DFT results

| Formula | Case | Theory | Remark | Result |
|---|---|---|---|---|
| polar o-ZrO2 co-doped on the cation sublattice with Mg (6.25%) and Mo (6.25%) | zero stress, single Zr28Mg2Mo2O64 SQS, lowest-energy unconstrained switching path found, 32 f.u. reversed | r2SCAN+rVV10 | the saddle is unconfirmed | average volume per cation in the transition-state structure 34.15 Å3; calculated VBM–CBM gap (at the transition state) 2.41 eV |
| antipolar orthorhombic (Pbca) HfO2 with Lu on 6.25% of the cation sites and compensating vacancies on 1.56% of the O sites | clamped to the polar phase's (111) plane at -2% biaxial strain, in its own lowest orientation, one quasi-random Hf30Lu2O63 cell | r2SCAN+rVV10 | - | unit-cell volume per cation site 32.44 Å3; average in-plane stress (positive = tensile, negative = compressive) -8.3 GPa |
| polar o-HfO2 co-doped on the cation sublattice with Ca (6.25%) and Nb (12.5%) | zero external stress, one special quasi-random Hf26Nb4Ca2O64 cell, domain-wall-free switching with interchange of the spacer and polar layers | r2SCAN+rVV10 | another path to the same state is lower | average volume per cation in the transition-state structure 35.31 Å3; calculated VBM–CBM gap (at the transition state) 3.70 eV |
| polar o-HfO2 co-doped on the cation sublattice with Sc (6.25%) and V (6.25%) | zero external stress, one special quasi-random Hf28Sc2V2O64 cell, domain-wall-free switching with interchange of the spacer and polar layers | r2SCAN+rVV10 | another path to the same state is lower | average volume per cation in the transition-state structure 34.72 Å3; calculated VBM–CBM gap (at the transition state) 2.44 eV |
| zinc blende Zn0.67Mg0.33O with In on 12.5% of the cation sites and compensating vacancies on 6.25% of the cation sites | stress-free, one quasi-random Zn23Mg16In6O48 cell | r2SCAN+rVV10 | - | unit-cell volume per cation site 23.82 Å3 |
| wurtzite Al0.75Sc0.25N with Ca on 2.08% of the cation sites and Si on 2.08% of the cation sites | stress-free, one quasi-random Al34Sc12SiCaN48 cell, uniform polarization reversal through the layered hexagonal structure | r2SCAN+rVV10 | - | average volume per cation in the transition-state structure 21.57 Å3; ratio of lattice constants c/a at the transition state 1.290; calculated VBM–CBM gap (at the transition state) 2.37 eV |
| nonpolar layered hexagonal Al0.75Sc0.25N with its layers held flat and hafnium substituting for 2.08% of the cations and carbon for 2.08% of the anions | 0 GPa, Al35Sc12HfCN47 quasirandom supercell, single configuration | r2SCAN+rVV10 | - | unit-cell volume per cation site 21.44 Å3; axial ratio 1.255 |
| La-doped polar orthorhombic HfO2 (Pca2₁) with La on 6.25% of cation sites and charge-compensating vacancies on 1.56% of O sites | (001) film with ε_xx = ε_yy = -2% in the film plane, one Hf30La2O63 SQS supercell, homogeneous reversal via space group Pbcm, O atoms traversing the cation planes | r2SCAN+rVV10 | - | average volume per cation in the transition-state structure 32.66 Å3; calculated VBM–CBM gap (at the transition state) 3.91 eV |